DFT results

Crystal  Symmetry  Theory  Remark  Alloy formation enthalpy from the Imm2 parent compounds Mo<sub>3</sub>RuCN and W<sub>3</sub>RuCN [meV per atom]
monoclinic Mo<sub>2</sub>WRuCN  C2  optB88-vdW  doubtful: it includes the strain energy of another functional's geometry  17.52